{"compound": "InGaS2", "space_group": "P63mc", "system": "sheet, 3 layers", "method": "r²SCAN+D3(BJ)", "electron band mass [m0]": 0.23}
{"compound": "AlCl3", "space_group": "C2/m, No. 12", "method": "PBE+D3(BJ)", "electron band mass [m0]": 1.10}
{"compound": "BiTeI", "space_group": "P63mc", "method": "rVV10", "electron band mass [m0]": 0.31}
{"compound": "Ga5P2As2Sb", "space_group": "Cm, No. 8", "method": "LDA", "electron band mass [m0]": 0.04}